[DFT (r2SCAN)] tetragonal TiNbGe [P4/nmm, tetragonal]: net magnetic moment μ = 0.0 μB per atom
[DFT (r2SCAN)] hexagonal CaCeGa₄ [P6/mmm, hexagonal] (remark: the magnetic order is undecided): net magnetic moment μ = 0.0 μB per atom
[r2SCAN+rVV10] Ba2LaGaTe5 [Cmc21]: net magnetic moment μ = 0.0 μB per atom
[DFT (r2SCAN)] orthorhombic Y₂Hg [Pnma, orthorhombic]: net magnetic moment μ = 0.0 μB per atom
[r2SCAN+U] orthorhombic BaMnO₂Cl [Cmcm, orthorhombic]: net magnetic moment μ = 0.0 μB per atom
[r2SCAN+rVV10] triclinic W₂MoO₂Br₁₁ [P1, triclinic]: net magnetic moment μ = 0.0 μB per atom
[r2SCAN+D4] cubic GeCF₈ [F-43m, cubic]: net magnetic moment μ = 0.0 μB per atom
[DFT (r2SCAN)] tetragonal Gd₂ZnSb₄ [I-4m2, tetragonal]: net magnetic moment μ = 0.0 μB per atom